With r²SCAN+rVV10 on r²SCAN geometries, we obtain for one additional K atom in an H-free amorphous SiOC network with 9% C (charge state q = +1, arithmetic mean over cells) (remark: not checked against measurements; the glass is a bond-switching model; a lower path may be missing) a ΔE‡ for 10 Å migration from the lowest-energy site of 0.48 eV.
With PBEsol (partly with r²SCAN force constants) + T-matrix and Boltzmann transport, we obtain for Na replacing Si in 4H-carborundum (polytype 4H, cubic (k) Si site, charge state -3, N_def = 1E20 cm^-3, carrier scattering of phonons omitted) (remark: the same calculation in r2SCAN missed its lab check on dopants that give free carriers; from a small supercell, whose images affect the defect strongly) an average defect scattering rate of 2 THz phonons from mass contrast alone of 0.0027 ns⁻¹, an average defect scattering rate of 3 THz phonons from mass contrast alone of 0.014 ns⁻¹, an average defect scattering rate of 4 THz phonons from mass contrast alone of 0.046 ns⁻¹, an average defect scattering rate of 6 THz phonons from mass contrast alone of 0.28 ns⁻¹, an average defect scattering rate of 8 THz phonons from mass contrast alone of 1.7 ns⁻¹ and an average defect scattering rate of 12 THz phonons from mass contrast alone of 7.5 ns⁻¹.
With r²SCAN-D4//PBE0-D3(BJ), we obtain for the gas-phase reaction Ge(OEt)4 → GeH(OEt)3 + MeCHO (remark: not checked against measurements) a HTS − H_reactants at 298 K, single step of 231.0 kJ mol⁻¹.
With a collision-limit estimate on CCSD(T)//PBE0-D3(BJ), we obtain for the gas-phase reaction LaBr3 → LaBr2 + Br (remark: not checked against measurements) an upper limit of log10 k∞ (k∞ in s⁻¹) at 200 °C of -32.8, an upper limit of log10 k∞ (k∞ in s⁻¹) at 300 °C of -24.2 and an upper limit of log10 k∞ (k∞ in s⁻¹) at 400 °C of -18.1.